Crystal; Case; Method; Remark; Result
amorphous In-Ga mixed oxide with a molar In-to-Ga ratio of 2:1; O atom (neighbours Ga at 2.04 Å (which has 6 O), In at 2.12 Å (5 O), In at 2.19 Å (6 O), In at 2.26 Å (7 O)), quenched structure 2, no defects, broadening of 1 eV, energy axis shifted so the ZnO peak matches experiment; LAK with a full core hole on r²SCAN geometries; "not checked against measurements; a learned potential made the glass"; "X-ray absorption cross-section σ at O K-edge peak 1 of 3 1.25 Mb; O K-edge XANES peak height (absolute cross section, 2nd of 3 peaks) 0.70 Mb; maximum cross-section of the 3rd of 3 peaks in the O K-edge absorption spectrum 0.65 Mb"
amorphous Ga-Zn mixed oxide with a molar Ga-to-Zn ratio of 5:1; "O atom (neighbours Ga at 1.91 Å (which has 4 O), Ga at 1.93 Å (4 O), Ga at 2.00 Å (4 O); 2.1 Å from the defect) at an O vacancy (charge +2; the missing O was bonded to 3 Ga; nearest metals Ga at 1.9 Å, Ga at 2.8 Å, Ga at 2.9 Å, Ga at 3.1 Å and Ga at 3.6 Å), 1 eV broadening, energies calibrated against the measured ZnO peak"; r²SCAN with a full core hole; "not checked against measurements; a learned potential made the glass; includes a lasting rearrangement of the glass"; "X-ray absorption cross-section σ at O K-edge peak 1 of 2 1.77 Mb; O K-edge XANES peak height (absolute cross section, 2nd of 2 peaks) 0.61 Mb"
amorphous phase of In-Ga-Zn-O with 1:3:6 cation stoichiometry; "O atom (neighbours Ga at 1.93 Å (which has 4 O), Zn at 1.97 Å (4 O), Zn at 1.99 Å (3 O), In at 2.16 Å (5 O); 2.54 Å from the defect) at an O vacancy (charge +2; the missing O was bonded to 1 Ga and 3 Zn; nearest metals Zn at 2.0 Å, Zn at 2.5 Å, Zn at 2.8 Å, Zn at 2.8 Å and Ga at 3.0 Å), 1 eV broadening, energies calibrated against the measured ZnO peak"; r²SCAN with a full core hole; "not checked against measurements; a learned potential made the glass; includes a lasting rearrangement of the glass"; "X-ray absorption cross-section σ at O K-edge peak 1 of 3 1.44 Mb; O K-edge XANES peak height (absolute cross section, 2nd of 3 peaks) 0.69 Mb; maximum cross-section of the 3rd of 3 peaks in the O K-edge absorption spectrum 0.44 Mb"
amorphous Ga-Zn mixed oxide with a molar Ga-to-Zn ratio of 1:5; O atom (neighbours Ga at 1.88 Å (which has 4 O), Zn at 1.95 Å (4 O), Zn at 1.99 Å (4 O), Zn at 2.01 Å (5 O)), quenched structure 3, no defects, broadening of 1 eV, energy axis shifted so the ZnO peak matches experiment; r²SCAN with a full core hole; "not checked against measurements; a learned potential made the glass"; "X-ray absorption cross-section σ at O K-edge peak 1 of 3 0.96 Mb; O K-edge XANES peak height (absolute cross section, 2nd of 3 peaks) 1.02 Mb; maximum cross-section of the 3rd of 3 peaks in the O K-edge absorption spectrum 0.52 Mb"